formula & symmetry & functional & result \\
\hline
K₅MnH₈ & Cmmm, #65 & DFT-HSE06 & calculated minimum direct energy gap 2.56 eV \\
LaFe2B2 & I4/mmm & DFT-r2SCAN & K$_{0}$ 130 GPa \\
silver palladium gallium oxide AgPdGaO$_{4}$ & Imma, orthorhombic & DFT-r2SCAN & electron effective mass m* 0.53 m0 \\
AlAsS$_{4}$ & I$\bar{4}$, tetragonal & r²SCAN+rVV10 & electron DOS mass m$_{de}$ 0.69 m0; CB effective density of states at 300 K 1.4e+19 cm^-3; CB1–CB2 separation 1.80 eV; effective mass of holes 1.6 m0; DOS effective mass m*$_{DOS}$ (holes) 4.6 m0; effective density of states at the valence band edge at 300 K 2.5e+20 cm^-3 \\
Au4Ga2Sn & Cmmm & DFT-r2SCAN & mean atomic volume 19.5 Å³ per atom \\
barium holmium silver selenide BaHoAgSe$_{3}$ & Cmcm, orthorhombic & r²SCAN+rVV10 & average net Bader charge per Ag atom 0.12 e; average net Bader charge per Ba atom 1.46 e; average net Bader charge per Ho atom 1.89 e; average net Bader charge per Se atom -1.16 e \\
thallium copper aluminum fluoride TlCuAlF$_{6}$ & C2, monoclinic & r²SCAN+U & average Bader volume per Tl atom 31.9 Å3; average Bader volume per Cu atom 9.1 Å3; average Bader volume per Al atom 3.0 Å3; average Bader volume per F atom 14.9 Å3 \\
barium scandium nickel phosphide BaScNi$_{4}$P$_{4}$ & P4/mmm, tetragonal & DFT-r2SCAN & mean imaginary part of the interband dielectric function from 800 to 2500 nm 28 \\